Calculated properties

Formula	Symmetry	Theory	Result
Hf4AlGe	I422	DFT (r2SCAN)	colour CIELAB (L*) 73; colour CIELAB (a*) 2; colour CIELAB (b*) -1; colour CIELAB (C*) 2
NbBi2	C2/m	r2SCAN+rVV10	states at the Fermi level per eV per atom of its element (Nb 4d) 0.38; states at the Fermi level per eV per atom of its element (Bi 6s) 0.008; states at the Fermi level per eV per atom of its element (Bi 6p) 0.071
CaBiCuSe3	P21/m	r2SCAN shifted to the HSE06 gap + SOC	calculated onset above band gap 0.39 eV; onset of direct absorption at 10 per μm 2.03 eV; direct absorption at 589 nm 13 per μm; efficiency of an ideal solar cell 0.5 μm thick by direct absorption 23.5 %
Ba2MgCu3Sn4	P-4m2	DFT (r2SCAN)	shear modulus 30.9 GPa; Young's modulus 78.2 GPa; Poisson ratio 0.27; density 6.48 g/cm³; hydrostatic bulk modulus 55.8 GPa; universal anisotropy index 0.27